Computed values

KTi12Ga3C6O6 [P-62m, no. 189]; r2SCAN; shear modulus 55 GPa; Young's modulus 139 GPa
NaCu3Ti4O12 [P-1, no. 2]; r2SCAN; volume 10.8 Å³/atom
Be2PoTe [P3m1, no. 156]; r2SCAN+rVV10; magnetic moment 0.00 μB/atom
Al34(NH)4(NH2)N31 [Cm, no. 8]; HSE06; theoretical least direct gap 5.08 eV
Y8In7SbO24 [P-1, no. 2], (01-1) surface; r2SCAN; surface energy 1.09 J/m2
B35 CoSn; r2SCAN; shear modulus 65 GPa; Young's modulus 163 GPa
TiMoGa2Ge2 [F222, no. 22], (311) surface, sites: 2; RPA, on RPBE's structures; adsorption energy of CO in the RPA -1.72 eV
Hf2TiO6 [Pbcn, no. 60]; r2SCAN; volume 11.4 Å³/atom
NH4Mo6S12·3NH3 [Pc], (010) surface; r2SCAN+rVV10; work function 2.09 eV
RbAgZrTe2S [P21/m, no. 11]; r2SCAN; density 5.33 g/cm³; energy above competing phases -11 meV/atom; cohesive energy 3.95 eV/atom
Tl5Bi3O [I4/mcm, no. 140], (105) surface; r2SCAN+rVV10; surface energy 0.33 J/m2
SnNb2O6 [R3, no. 146]; r2SCAN; shear modulus 15 GPa; Young's modulus 40 GPa